When Lu substituting for Y (site 2 of 2) in CaY2ZrO6 (space group R3) (1 in 8) is calculated with DFT-LDA (remark: doubtful: it includes the strain energy of another functional's geometry), the energy of substitution is 0.2 eV. When undoped GaAs (F-43m) is measured, the band gap is 1.43 eV (bulk). We ran DFT (PBEsol) on a Li substitutional on Ga (Li_Ga) in WZ GaAs (1-in-18 replacement) and found that its calculated widest band gap in the vicinity of the Fermi level is 0.452 eV and its calculated E_LUMO − E_HOMO is 0.000 eV. We ran DFT (PBEsol) on intermetallic Mn2SnPb3 (space group No. 42) and found that its ρ is 11.03 g/cm^3, its average nearest-neighbor distance ⟨d_NN⟩ is 2.840 Å, its a-axis length is 5.519 Å, its unit-cell edge length b is 9.555 Å, its cell length c is 9.711 Å and its average distance between Sn and its 15 nearest neighbours is 3.317 Å. We ran PET-OMat-S (machine-learned potential) on the rubidium silver arsenide Rb5AgAs2 (space group No. 166) and found that its compression modulus is 14 GPa. When ScZn2Ga2 (space group I4/mmm) is calculated with DFT (PBEsol) (remark: without LO-TO splitting), the highest Γ-point phonon frequency is 295 cm⁻¹. When K5HBr4 (space group No. 139) is calculated with PET-OMat-S+D3(BJ) (machine-learned potential), the single-crystal elastic constant C44 is 5.15 GPa, the Poisson's ratio (Voigt–Reuss–Hill average) is 0.257, the polycrystalline longitudinal sound velocity is 3.163 km/s, the v_t (polycrystal) is 1.810 km/s and the elastic Debye temperature θ_D is 185.4 K. When the L21 MnRh2Al (110) surface (film 4.2 angstroms in thickness) is calculated with DFT (PBEsol), the electronic density of states near the Fermi level (within about 0.2 eV) is 0.960 states/eV per atom and the largest on-site spin moment is 3.695 μB. When intermetallic TiRh2Ni (space group No. 123) is calculated with hybrid DFT (HSE06), the electronic density of states near the Fermi level (within about 0.4 eV) is 0.607 states/eV per atom. We ran hybrid DFT (HSE06) on the (010) surface of Ca2NiCuSn4 (space group Amm2) (4.4 Å film) and found that its electronic density of states near the Fermi level (within about 0.2 eV) is 0.278 states/eV per atom. We ran r2SCAN+SOC on a Sb substitutional on Hg (Sb_Hg) in beryllium mercury sulfide BeHgS2 (space group No. 160) (1-in-13 replacement) (remark: doubtful: it includes the strain energy of another functional's geometry) and found that its energy of substitution is 1.4 eV. When a Fe substitutional on Pt (Fe_Pt) (next to 6 Zn) in intermetallic La2Pt5Zn5 (space group No. 47) (1-in-10 replacement) is calculated with DFT (PBEsol), the electronic density of states near the Fermi level (within about 0.4 eV) is 0.570 states/eV per atom, the spin polarisation of the electronic states near the Fermi level is -17.25 %, the net spin magnetic moment per cell is 2.283 μB and the largest on-site spin moment is 2.563 μB. We ran hybrid DFT (HSE06) on a Sn substitutional on Al (Sn_Al) in strontium aluminum telluride SrAl2Te4 (space group No. 66) (1-in-8 replacement) and found that its energy of substitution is 1.7 eV.